* RhCl3 + NH3 + H2 thermal ALD of Rh on an Rh(111) substrate, reactants dosed in the order listed, doses: 10 Pa for 2 s then 100 Pa for 10 s then 100 Pa for 10 s, with 5 s purges: a mean-field microkinetic model on rev-vdW-DF2 (worse than guessing on published processes) (remark: this model missed its lab check; by-products leave only because the model's crowding weakens their binding; unlimited, CVD-like growth from an endless supply of gas; growth may be false, as a reactant would probably just condense) net growth per cycle of rhodium at a deposition temperature of 300 °C 5.3 atoms/nm², net growth per cycle of rhodium at a deposition temperature of 400 °C 85 atoms/nm²